RPBE ΔSCF on r2SCAN+rVV10 geometries run on bare Cu(111), Ge atom (in C3H9GeO3; bonded to 3 O, and to Cu of the surface) of reacted Ge(OMe)4 (split into C3H9GeO3 (on Cu) and CH3O (on Cu)), coverage 1.14 per nm² (remark: not checked against measurements; a 3p hole stands in for the 3d one; other products may be lower) finished: core-level Ge 3d5/2 binding-energy shift (relative to Ge bonded to 4 O in gaseous Ge(OMe)4, after adding the adsorbate-free surface's work function) = -2.39 eV